Simulation summary

crystal	space group	case	theory	remark	result
ordered In0.5Al0.5P	P-4m2, No. 115	Zn substituting for In, chemical potentials referenced to the elemental phases	r2SCAN with HSE06 band edges	not checked against measurements	formation energy with Fermi level in mid gap 0.18 eV; most stable charge with Fermi level in mid gap -1 e
water-induced In–As bond scission in aqueous In(OH)2(H2O)-AsH2 (a molecular model of InAs)	-	no additional explicit waters, 1 M etchant, hydrolysis path	r2SCAN-D4/SMD//B3LYP-D4	this method missed its lab check; includes the metal's uptake of water; the metal may hold too few waters	Gibbs energy of the reactant complex relative to the separated reactants (25 °C) -2.0 kJ/mol; Gibbs energy of the first transition state relative to the separated reactants (2 H transfers, 25 °C) 96.6 kJ/mol; Gibbs energy of the intermediate relative to the separated reactants (with the bond whole and no new group other than water on the metal, 25 °C) 49.9 kJ/mol; Gibbs energy of the product complex relative to the separated reactants (25 °C) 66.4 kJ/mol
gaseous ZrCl4(OH2)	-	name: aquatetrachlorozirconium	binary-encounter-Bethe (BEB) theory on G0W0 levels//ωB97X-D3(BJ)	not checked against measurements	electron-impact ionization rate coefficient (Maxwellian electrons, kT = 2 eV) 3.6e-16 m³/s; electron-impact ionization rate coefficient (Maxwellian electrons, kT = 3 eV) 3.6e-15 m³/s; electron-impact ionization rate coefficient (Maxwellian electrons, kT = 5 eV) 2.6e-14 m³/s; electron-impact ionization rate coefficient (Maxwellian electrons, kT = 10 eV) 1.4e-13 m³/s
anatase TiO2 (I41/amd) containing 1.8×10²¹ cm⁻³ substitutional W on Ti sites (6.25% site fraction)	-	periodic neutral impurities, r2SCAN lattice of the undoped host, spin-orbit coupling neglected	r²SCAN	not checked against measurements	mean energy of the majority-spin W d level in the conduction band (above the valence band edge) 3.14 eV; bottom of the majority-spin W d level in the conduction band (above the valence band edge) 2.44 eV; top of the majority-spin W d level in the conduction band (above the valence band edge) 3.42 eV; filling of the majority-spin W d level in the conduction band 50 %; share on W of the majority-spin W d level in the conduction band 39 %
h-boron nitride	-	complex formed by O substituting for N and a B-site vacancy, at the measured lattice, charge -1, spin 1/2, about C2v symmetry, nucleus: B with 3 N at 1.43 to 1.45 Å, 3.77 Å from the atom with the most spin, mean of 2 alike	r2SCAN on HSE06 geometries	-	quadrupole coupling eQVzz/h of ¹¹B 3.73 MHz; net spin on the atom (in its Voronoi cell) 0.002 electrons
non-crystalline Y2O3	-	reaction Y-O + HCl → Y-Cl + H-O of one molecule with one Y-O bond, reaction at one typical 2.23 Å bond, where the attacked Y has 6 O ligands and the departing O binds 4 Y at 104°, 110° and 115° to that bond	r2SCAN on r2SCAN+rVV10 geometries	the same calculation in r2SCAN+rVV10 missed its lab check on reaction energies; a learned potential made the glass; other bonds change too; the search is unsure in glasses with a metal; the molecule falls apart with no barrier; the attacked bond doesn't fully break; counted from a lower form of the glass	reaction energy (from the free gas and the empty glass, negative if favourable) -0.24 eV
short-circuited TiN(111)/Pca2_1-Hf0.5Zr0.5O2(001)/TiN(111) heterostructure with each electrode terminated by its Ti plane	-	8 cation planes thick, ordered alloy, rock-salt TiN strained to fit the film, abrupt single-domain model, polarization counted from cubic fluorite, with Ta in place of the metal of the electrode's first plane at its top interface, at the top electrode	PBEsol with a finer k-mesh on r2SCAN+rVV10 geometries	the same calculation in r2SCAN+rVV10 missed its lab check; includes any change in the interface's bonding	change in the electron barrier on polarization switching (pointing away from the electrode minus toward it) -0.30 eV
Ga-Zn-O in the amorphous phase (Ga:Zn at. ratio 1:2)	-	Zn atom (bonded to 4 O; 3.65 Å from the defect) at interstitial H (charge +1; as a hydroxyl; nearest metals Zn at 2.3 Å, Zn at 2.4 Å, Ga at 2.5 Å, Zn at 2.5 Å and Zn at 2.5 Å)	HSE06 on r2SCAN geometries	such values missed their lab check; a learned potential made the glass	quadrupole coupling C_Q of ⁶⁷Zn 20.0 MHz
amorphous phase of In-Ga-Zn-O with 3:1:2 cation stoichiometry	-	Ga atom (bonded to 5 O; 3.68 Å from the defect) at an O vacancy (charge +2; the missing O was bonded to 1 In, 2 Ga and 1 Zn; nearest metals Zn at 2.2 Å, Ga at 2.3 Å, Ga at 2.4 Å, In at 2.5 Å and Zn at 3.4 Å)	HSE06 on r2SCAN geometries	such values missed their lab check; a learned potential made the glass	quadrupole coupling C_Q of ⁷¹Ga 15.0 MHz
C-on-O substitutional defect near the amorphous HfO2/amorphous In3GaZn2O8 heterointerface	-	d_int = 2.5 Å (in a-In3GaZn2O8, from interface #1)	TASK	one site in one model; one charge is only metastable; the glass itself may hold the carrier; includes a wider rearrangement of the stack; its depth differs with its charge; the same calculation in HSE06 missed its lab check	transition level above valence band of amorphous In3GaZn2O8 (+4/+3) 2.76 eV; transition level above valence band of amorphous In3GaZn2O8 (+2/+1) 2.94 eV
amorphous In-Zn oxide (In:Zn = 1:1)	-	Zn atom (bonded to 4 O at 1.95 to 2.04 Å), defect-free, quenched sample 5	LAK on r2SCAN geometries	such values missed their lab check; a learned potential made the glass	quadrupole coupling C_Q of ⁶⁷Zn 18.0 MHz
luzonite-type Ga0.75Al0.25As	-	K substituting for Ga, ordered phase of the alloy	r²SCAN	-	Bader charge of the K atom (defect charge 0) 0.74 e; Bader charge of the K atom (defect charge -1) 0.72 e; Bader charge of the K atom (defect charge -2) 0.72 e
Sr-substituted Pbca Hf0.5Zr0.5O2 (antipolar orthorhombic), Sr/(all cations) = 3.12%, compensating O vacancy site fraction = 1.56%	-	lattice-matched to the polar phase's (001) plane under -3% biaxial strain, own minimum-energy orientation, cation disorder from a single Zr16Hf15SrO63 SQS	r²SCAN	not checked against measurements	energy relative to the polar Pca21 film -83.4 meV per formula unit
amorphous In-Ga-Zn oxide (In:Ga:Zn = 5:1:3)	-	In atom (neighbours O at 2.04, 2.07, 2.08, 2.29 and 2.35 Å; nearest metal Zn at 3.09 Å; 2.56 Å from the defect) at an O vacancy (charge +2; the missing O was bonded to 2 In and 2 Zn; nearest metals In at 2.1 Å, Zn at 2.4 Å, In at 2.6 Å, Zn at 2.8 Å and Zn at 2.8 Å)	LAK on r2SCAN geometries	such values missed their lab check, which had only other elements; a learned potential made the glass; includes a lasting rearrangement of the glass	quadrupole coupling C_Q of ¹¹⁵In 257 MHz; field-gradient asymmetry η 0.56
fluorinated wurtzite-phase ZnO(10-10) carrying 11.9 F/nm²	-	surface O atom (bonded to 2 Zn, and to Ti of the adsorbate; 1.6 Å below the adsorbate-free surface's top heavy atom) beside reacted TiCl4 (split into Cl3Ti (on F, O and Zn) and Cl (on Zn)), surface concentration Γ = 0.75 nm⁻²	r2SCAN+rVV10	the surface is metastable, as it has a lower form; other products may be lower	shortest bond length O-Zn 1.99 Å; longest bond length O-Zn 2.01 Å; bond length O-Ti (to the adsorbate) 1.80 Å
As vacancy near the interface of pseudomorphic In0.5Al0.5As on In0.5Ga0.5As(001)	-	distance into In0.5Ga0.5As from interface 1: 3.7 Å, first coordination shell of 2 Ga and 2 In	TASK	one site in one model; one charge is only metastable; not converged with the cell's size; the same calculation in HSE06 missed its lab check	transition level above valence band of In0.5Ga0.5As (-1/-2) 1.14 eV
initially bare amorphous Al2O3, after replacing 7.2 O per nm² by S	-	reaction O(surface) + 1/2 S2(g) → S(surface) + 1/2 O2(g), 1.11 nm² cell	rev-vdW-DF2//r2SCAN+rVV10	not checked against measurements; a rebuilt layer, which a real surface needn't reach; one patch of a glass that a learned potential made	mean reaction energy (from zero up to this coverage) 2.26 eV
bilayer of GaSe-type Ga2SSe (Se-Ga-Ga-S from the bottom) on SnS2 in AbC BccB stacking	-	stacking listed bottom to top, anions in uppercase, layers strained to a common in-plane lattice constant	HSE06-D3(BJ) on r2SCAN+rVV10 geometries	not checked against measurements; sensitive to the layer spacing, which this method didn't relax	energy relative to AbC AbbA stacking 2.01 meV per unit cell
clean Cu2O(111) slab	-	C atom (in C2H5; bonded to 3 H and C) of reacted ZnEt2 (split into C2H5Zn (on Cu and O) and C2H5O (with O from the slab, with no bond to the surface)), surface concentration Γ = 0.81 nm⁻²	HSE06 ΔSCF on r2SCAN+rVV10 geometries	its lab check passed, but had no case like this; another termination may be more stable; the surface is metastable, as it has a lower form; includes a rearrangement of the slab; other products may be lower	core-level C 1s binding energy (from the vacuum level of the adsorbate-free surface, calibrated to one measured line) 290.48 eV
isolated-molecule reaction NbCl5(thf) + e⁻ → [NbCl4(thf)]⁺ + Cl + 2 e⁻	-	thf: tetrahydrofuran	r2SCAN-D4//ωB97X-D3(BJ)	not checked against measurements	thermochemical threshold energy at 0 K 10.00 eV
Hf_W+O_Se complex, two substituents on neighbouring sites, in isolated free-standing monolayer 2H-WSe2	-	-	HSE06	depends on the cell's size; such values missed their lab check	transition level above valence band (+1/0) -0.15 eV; transition level below conduction band (+1/0) 2.22 eV; transition level relative to the vacuum level (+1/0) -5.62 eV
SiHI2 adsorbate on Si-terminated Mo3Si(110) bearing 14.8 F atoms nm⁻²	-	A = 1.35 nm²	rev-vdW-DF2	the surface itself rearranges; the layer rearranges into a higher form than its reference, and a lower one may exist; the layer has a lower arrangement that the search missed; may include a further rebuilding of the surface	net Bader charge on the adsorbate 0.21 e; work function change on adsorption -0.29 eV; highest harmonic wavenumber of the adsorbate 2166 cm-1
hydroxyl-covered monoclinic ZrO2(-111) with 4.5 bridged OH groups per nm²	-	band of the Zr-O stretch of O bonded to Hf and Zr (mixed with the antisymmetric Zr-O stretch of O bonded to Hf and three Zr; one mode per cell) at the reacting site after the step O-HfCl3* + H2O → O-HfCl2(OH)* + HCl (earlier: HfCl4 binds at O-H and loses Cl as HCl), simulation cell of 1.3 nm²	rev-vdW-DF2	not checked against measurements; the product may have lower forms; less sure, as it couples to atoms that were held	infrared intensity (per cell, field normal to the surface) 13 km/mol
gas-phase dissociative ionization e⁻ + ZrCl3(dmae) → ZrCl2(dmae) + Cl⁺ + 2 e⁻	-	dmae: 2-dimethylaminoethoxo	r2SCAN-D4//ωB97X-D3(BJ)	not checked against measurements	thermochemical threshold energy at 0 K 18.00 eV